First-principles data

With r2SCAN and r2SCAN+rVV10, we obtain for Ca2S5Sb2 [No. 14] an electronic permittivity of 6.90, an ionic permittivity of 8.16, a refractive index of 2.63, a birefringence of 0.206, a reflectance below the gap of 0.201 and an electronic polarisability of 35.8 Å³ per formula unit.
With r2SCAN+rVV10, we obtain for CdHgTe2 [No. 115] a rms displacement at 298 K (Hg, c) of 0.215 Å, a rms displacement at 298 K (Hg, perpendicular to c) of 0.196 Å, a rms displacement at 298 K (Cd, c) of 0.164 Å, a rms displacement at 298 K (Cd, perpendicular to c) of 0.170 Å, a rms displacement at 298 K (Te, c) of 0.145 Å and a rms displacement at 298 K (Te, perpendicular to c) of 0.149 Å.
Calculations on barium iron tantalate (Ba2FeTaO6) [No. 225] (calculated at 300 K) with r2SCAN+U yield a lattice thermal conductivity of 7.0 W/(m K), an isotopically pure lattice thermal conductivity of 7.1 W/(m K), a lattice thermal conductivity in 100 nm grains of 5.1 W/(m K), a lattice thermal diffusivity of 2.8 mm²/s, an isochoric heat capacity of 2.55 MJ/(m³ K) and a heat capacity weighted anharmonic linewidth percent of frequency of 2.1.
Calculations on rock-salt HfC [Fm-3m] with r2SCAN meta-GGA yield a vibrational free energy (50 K) of 67 meV/atom, a vibrational free energy (100 K) of 66 meV/atom, a vibrational free energy (200 K) of 56 meV/atom, a vibrational free energy (298 K) of 39 meV/atom, a vibrational free energy (600 K) of -48 meV/atom and a vibrational free energy (1000 K) of -219 meV/atom.
With r2SCAN meta-GGA, we obtain for Zr4Pt2N [Fd-3m] a mean phonon frequency (Zr) of 175 cm-1, a mean phonon frequency (Pt) of 97 cm-1 and a mean phonon frequency (N) of 432 cm-1.
With r2SCAN meta-GGA, we obtain for BaF11LiZr2 [No. 87] a formation energy of -4.0 eV/atom.
Calculations on zinc-blende cadmium selenide [No. 216] with r2SCAN with spin–orbit coupling (remark: The undoped crystal's own electrons and holes change the coefficient by 10 μV/K or more up to 10¹⁸ per cm³ at 900 K, and the second set's often at heavier doping and lower temperature too. Those values hang on the gap, and on giving electrons and holes the same relaxation time. r2SCAN usually makes a gap too narrow. HSE06 gives these bands a gap of 1.39 eV) yield a undoped Seebeck coefficient with scattering by density of states (600 K) of -785 μV/K and a undoped Seebeck coefficient with scattering by density of states (900 K) of -515 μV/K.
Calculations on ZnTeO4 [P2/c] with r2SCAN meta-GGA (remark: without LO-TO splitting) yield a highest zone-center phonon frequency of 787 cm-1.
Calculations on holes in GaC4N2H4Cl3 [No. 15] with r2SCAN with spin–orbit coupling yield a Seebeck coefficient at 600 K (doping 1e+18 per cm³) of 783 μV/K, a Seebeck coefficient at 600 K (doping 1e+19 per cm³) of 584 μV/K, a Seebeck coefficient at 600 K (doping 1e+20 per cm³) of 386 μV/K and a Seebeck coefficient at 600 K (doping 1e+21 per cm³) of 188 μV/K.
Calculations on monoclinic dysprosium(III) oxide [No. 12] with r2SCAN meta-GGA yield an isochoric specific heat at 298 K of 0.273 J/(g K).
With r2SCAN meta-GGA, we obtain for CoNb4Si [No. 124] a highest phonon energy of 52 meV.
With r2SCAN meta-GGA, we obtain for Mg4O5Zn [No. 12] (calculated at 600 K) a lattice thermal conductivity within one 100 nm grain (a) of 5.5 W/(m K), a lattice thermal conductivity within one 100 nm grain (b) of 7.2 W/(m K) and a lattice thermal conductivity within one 100 nm grain (c) of 4.9 W/(m K).
Calculations on electrons in HZO (HfZrO4) [No. 88] with r2SCAN with spin–orbit coupling yield a highest power factor over relaxation time (300 K) of 15 ×10¹⁰ W/(m K² s), a highest power factor over relaxation time (600 K) of 34 ×10¹⁰ W/(m K² s) and a highest power factor over relaxation time (900 K) of 45 ×10¹⁰ W/(m K² s).
With HSE06 with spin–orbit coupling, we obtain for electrons in Ag2Ga2Se3Te [No. 5] a Seebeck coefficient at 600 K (doping 1e+18 per cm³) of -312 μV/K, a Seebeck coefficient at 600 K (doping 1e+19 per cm³) of -138 μV/K and a Seebeck coefficient at 600 K (doping 1e+20 per cm³) of -43 μV/K.
Calculations on O6SnSr2Ti [No. 12] with r2SCAN meta-GGA (remark: has imaginary modes) yield a most imaginary phonon frequency of -35 cm-1 and a highest phonon frequency of 804 cm-1.
Calculations on holes in Ca5Ge3O11 [No. 2] with HSE06 with spin–orbit coupling yield a Seebeck coefficient at 900 K (doping 1e+18 per cm³) of 793 μV/K, a Seebeck coefficient at 900 K (doping 1e+19 per cm³) of 594 μV/K, a Seebeck coefficient at 900 K (doping 1e+20 per cm³) of 396 μV/K and a Seebeck coefficient at 900 K (doping 1e+21 per cm³) of 201 μV/K.
Calculations on CaO6TeTi [No. 149] with r2SCAN meta-GGA yield a static dielectric constant of 14.
With r2SCAN+rVV10, we obtain for AlSbSe4 [No. 12] a mean phonon frequency (Al) of 246 cm-1, a mean phonon frequency (Sb) of 138 cm-1 and a mean phonon frequency (Se) of 138 cm-1.
Calculations on lanthanum oxyhydride (LaHO) [No. 129] (calculated at 600 K) with r2SCAN meta-GGA yield a cubic forces at classical thermal displacements percent of harmonic of 23, a four phonon percent of heat carrying phonons scattering of 6 and a tunnelling percent of conductivity of 10.
Calculations on Mo2Se6W [No. 156] with HSE06 with spin–orbit coupling yield a undoped carriers of each sign (900 K) of 4.5e+16 per cm³.
With HSE06 with spin–orbit coupling, we obtain for electrons in Cu2ZnSnSe4 [I-42m] a Seebeck coefficient at 900 K (doping 1e+18 per cm³) of -294 μV/K, a Seebeck coefficient at 900 K (doping 1e+19 per cm³) of -213 μV/K and a Seebeck coefficient at 900 K (doping 1e+20 per cm³) of -132 μV/K.
With r2SCAN meta-GGA, we obtain for Mg3CdO4 [Pmn21] a mean linear thermal expansion at 300 K of 4.9 ppm/K, a mean linear thermal expansion from 300 to 1000 K of 6.8 ppm/K, a fully quasi harmonic thermal expansion at 300 K of 5.0 ppm/K, a mean Gruneisen parameter at 300 K of 0.71, a thermal pressure at 300 K of 1.7 MPa/K and a zero point swelling of 0.85 % of volume.
Calculations on CaCo2F8Zn [No. 65] (calculated at 300 K) with r2SCAN+U yield a frequency below which heat is carried in 100 nm grains (50%) of 91 cm-1 and a frequency below which heat is carried in 100 nm grains (90%) of 232 cm-1.
With PBEsol+U, we obtain for ClEu2H3 [No. 164] a strongest infrared line of 515 cm-1, a strongest infrared line's intensity of 6451 km/mol, a total infrared intensity of 10528 km/mol and a highest polar longitudinal frequency of 1101 cm-1.